Computed values

| Formula | Symmetry | Theory | Result |
|---|---|---|---|
| orthorhombic Ba3 Pt2 Zn9 | Immm | r²SCAN | mean Bader charge on barium atoms 1.21 e; mean Bader charge on platinum atoms -1.25 e; mean Bader charge on zinc atoms -0.12 e |
| triclinic C₂₆H₂₉HgNO₃ | P1 | r2SCAN+rVV10 shifted to the HSE06 gap | optical absorption edge at 1 μm⁻¹ (direct transitions only) 4.03 eV; calculated offset of the absorption onset above the band gap 0.19 eV; optical absorption edge at 10 μm⁻¹ (direct transitions only) 4.52 eV; 589 nm absorption coefficient due to k-conserving transitions 0.00 per μm; η_max of an ideal 0.5 μm thick solar cell (direct transitions only) 0.0 % |
| monoclinic Ga1 Sn1 Y2 | P2₁/m | r²SCAN | Drude plasma energy ħΩ_p 3.33 eV; Fermi-surface rms average of vF 4.09 ×10⁵ m/s; figure of merit ρ0λ 19.2 ×10⁻¹⁶ Ω m²; lowest plasma frequency ωp 2.00 eV; Drude plasma energy (maximum over directions) 4.71 eV; resistivity–mean free path product along the best axis 9.65 ×10⁻¹⁶ Ω m² |
| cubic Ga3 Na3 O12 Te2 | Ia3̄d | r²SCAN | magnitude of the O quadrupole coupling constant 7.97 MHz; max. NQR freq. (O) 2.31 MHz |
| tetragonal Ba3 Ge1 O1 | I4/mcm | r2SCAN+rVV10 | formation enthalpy -1.6 eV atom⁻¹ |
| Sc3Zr2Al3 | Immm | r²SCAN | Re(ε) at 633 nm -2.7; ε2 at 633 nm 23 |
| monoclinic Co1 Sc3 Si3 | C2/m | r²SCAN | number of electrons in occupied 3d states per Sc atom 1.9; centre of gravity of the occupied Sc 3d states with respect to the Fermi energy -1.90 eV; number of electrons in occupied 3d states per Co atom 8.0; centre of gravity of the occupied Co 3d states with respect to the Fermi energy -2.00 eV; number of electrons in occupied 3p states per Si atom 3.2; centre of gravity of the occupied Si 3p states with respect to the Fermi energy -3.16 eV |
| orthorhombic Ni4 O12 P3 Rb1 | Pnnm | r2SCAN+U shifted to the HSE06 gap | zero-frequency electronic refractive index 1.71; ε∞ 2.93; n(589 nm) 1.73; long-wavelength birefringence 0.016; double refraction for 589 nm light 0.017; reciprocal dispersive power 50 |